Q: What does LAK on r²SCAN geometries give for an O atom (bonded to 1 Ga and 2 Zn; 1.80 Å from the defect) at interstitial H (charge +1; as a hydroxyl; nearest metals Ga at 2.5 Å, Zn at 2.6 Å, Zn at 2.7 Å, In at 2.7 Å and Zn at 3.1 Å) in amorphous InGaZnO4 (remark: such values missed their lab check; a learned potential made the glass)?
A: The electric quadrupole coupling constant C_Q of the O-17 nucleus is -2.24 MHz.

Task: estimate the LAK on r²SCAN geometries result for an O atom (bonded to 2 In, 1 Ga and 1 Zn; 3.24 Å from the defect) at an O vacancy holding one H (charge +1; as H on metal; the missing O was bonded to 1 In, 1 Ga and 2 Zn; nearest metals Zn at 1.9 Å, Zn at 2.0 Å, Ga at 2.9 Å, Ga at 3.0 Å and In at 3.7 Å) in amorphous multicomponent oxide with In, Ga and Zn cations in a mole ratio of 4:2:3 (remark: such values missed their lab check; a learned potential made the glass; includes a lasting rearrangement of the glass).
Answer: electric quadrupole coupling constant C_Q of the O-17 nucleus -2.95 MHz

Q: What does HSE06 on r²SCAN geometries give for an O atom (bonded to 1 In and 2 Ga at 1.86 to 2.18 Å) in In-Ga-O in the amorphous phase (In:Ga at. ratio 1:1) (non-defective cell, melt-quench realization 3) (remark: such values missed their lab check; a learned potential made the glass)?
A: The electric quadrupole coupling constant C_Q of the O-17 nucleus is 5.89 MHz.

Q: What does LAK on r²SCAN geometries give for an O atom (bonded to 1 In and 3 Zn; 3.87 Å from the defect) at interstitial H (charge +1; as a hydroxyl; nearest metals Zn at 2.4 Å, Zn at 2.5 Å, Zn at 2.5 Å, Zn at 2.6 Å and Zn at 2.7 Å) in In-Zn-O in the amorphous phase (In:Zn at. ratio 1:5) (remark: such values missed their lab check; a learned potential made the glass; includes a lasting rearrangement of the glass)?
A: The electric quadrupole coupling constant C_Q of the O-17 nucleus is -1.47 MHz.